Computed values

Task: estimate the MS-B86bl result for Ca2Au4Zn3Ga [P-4m2] (remark: doubtful: it includes the strain energy of another functional's geometry).
Answer: formation energy -0.5 eV per atom